With DFT-r2SCAN, we obtain for Hg<sub>5</sub>Pd<sub>4</sub>Sb [Cmmm] an elastic shear modulus of 8 GPa and a Young's modulus E of 23 GPa.
Calculations on La2Au3Al [Pmm2] with DFT-r2SCAN yield an elastic shear modulus of 25 GPa and a Young's modulus E of 67 GPa.
Calculations on InSc<sub>5</sub>N<sub>5</sub> [P4/mmm] with DFT-r2SCAN yield an elastic shear modulus of 85 GPa and a Young's modulus E of 208 GPa.
Calculations on Y<sub>4</sub>KGe<sub>5</sub> [Cmcm] with DFT-r2SCAN yield an elastic shear modulus of 37 GPa and a Young's modulus E of 90 GPa.
With DFT-r2SCAN, we obtain for ZnIrOsTa [F-43m] an elastic shear modulus of 132 GPa and a Young's modulus E of 341 GPa.
With r²SCAN+rVV10, we obtain for HfMgCu<sub>2</sub>Te<sub>4</sub> [P-42m] an elastic shear modulus of 17 GPa and a Young's modulus E of 43 GPa.
Calculations on Zn<sub>14</sub>HgCu [P-6m2] with r²SCAN+rVV10 yield an elastic shear modulus of 36 GPa and a Young's modulus E of 96 GPa.
Calculations on Ca3NF3 [Pm-3m] with DFT-r2SCAN yield an elastic shear modulus of 57 GPa and a Young's modulus E of 139 GPa.
Calculations on LuSiO<sub>3</sub> [P4<sub>1</sub>2<sub>1</sub>2] with DFT-r2SCAN yield an elastic shear modulus of 79 GPa and a Young's modulus E of 204 GPa.
Calculations on Ge4Se7F2 [C2] with r²SCAN+rVV10 yield an elastic shear modulus of 9 GPa and a Young's modulus E of 24 GPa.
Calculations on Cd<sub>3</sub>Na<sub>14</sub>Sb<sub>4</sub>O<sub>20</sub> [P-1] with DFT-r2SCAN yield an elastic shear modulus of 43 GPa and a Young's modulus E of 110 GPa.
Calculations on K<sub>5</sub>H(CN<sub>2</sub>)<sub>2</sub> [P4/ncc] with r²SCAN+rVV10 yield an elastic shear modulus of 14 GPa and a Young's modulus E of 37 GPa.